Simulation summary

crystal  symmetry  theory  result
monoclinic RbSe6  C2/c  r²SCAN+rVV10  mean Bader charge (Rb) 0.81 e; mean Bader charge (Se) -0.13 e
orthorhombic La2Co2Ag  Cmmm  r2SCAN  mean Bader charge (La) 1.31 e; mean Bader charge (Co) -0.80 e; mean Bader charge (Ag) -1.02 e
Li7VN4  P42/nmc  r2SCAN  mean Bader charge (Li) 0.86 e; mean Bader charge (V) 1.85 e; mean Bader charge (N) -1.96 e
orthorhombic Ba6Pd2Ge  Fmmm  r²SCAN+rVV10  mean Bader charge (Ba) 0.82 e; mean Bader charge (Pd) -1.56 e; mean Bader charge (Ge) -1.79 e
triclinic C20H16F8I4O4  P-1  r²SCAN+rVV10  mean Bader charge (C) 0.41 e; mean Bader charge (H) 0.04 e; mean Bader charge (O) -1.13 e; mean Bader charge (I) 0.28 e; mean Bader charge (F) -0.68 e
tetragonal VNi2Al3  P4/mmm  r2SCAN  mean Bader charge (V) 0.22 e; mean Bader charge (Ni) -2.02 e; mean Bader charge (Al) 1.28 e
monoclinic EuO(OH)  P2_1/m  r2SCAN  mean Bader charge (Eu) 2.09 e; mean Bader charge (O) -1.32 e; mean Bader charge (H) 0.55 e
tetragonal Mn2Co2NiPtGa2  P-4m2  r2SCAN  mean Bader charge (Mn) 0.69 e; mean Bader charge (Co) -0.13 e; mean Bader charge (Ni) -0.52 e; mean Bader charge (Pt) -1.32 e; mean Bader charge (Ga) 0.36 e